First-principles data

* Sn₂Hf in Cmcm: LDA DOS within ~0.4 eV of E_F 0.395 states/eV per atom